Calculated properties

- Au1 Ga2 Pd1 in #123: DFT (PBEsol) density of states within about 0.2 eV of the Fermi energy 0.275 states/eV per atom
- Cl5 Li2 Tl1 in #107: DFT (PBEsol) computed Eg 2.03 eV
- Hf2 S3 Se3 Ta1 in #8: r2SCAN+rVV10 formation enthalpy -1.47 eV atom⁻¹
- SbSeBr in P3m1, P3m1 order with 25% unlike pairs: rSCAN density of states within about 0.4 eV of the Fermi energy 0.368 states/eV per atom
- ordered NbSn1.5Ge0.5 in #43, -1.2% uniaxial strain parallel to [001]: r2SCAN meta-GGA unit cell dimension a 5.683 Å, cell parameter along the b axis 18.52 Å, length of lattice vector c 9.726 Å, crystal density 7.976 g/cm3, mean NN distance 2.814 Å, smallest first-neighbour distance of germanium 2.741 Å
- Al1 Ni2 in #139: SevenNet-l3i5 (machine-learned potential) cell volume per atom 11.5 Å³ per atom
- Hf3 N5 Ta2 in #12, under biaxial strain of +3.6% in the (001) plane: r2SCAN meta-GGA density of states within about 0.2 eV of the Fermi energy 0.299 states/eV per atom, energy relative to the unstrained structure 46.77 meV/atom, average in-plane normal stress (+ tensile, − compressive) 17.42 GPa
- Li7 Pt1 in #225, under biaxial strain of +3% in the (001) plane: MS-B86bl computed Eg 0.00 eV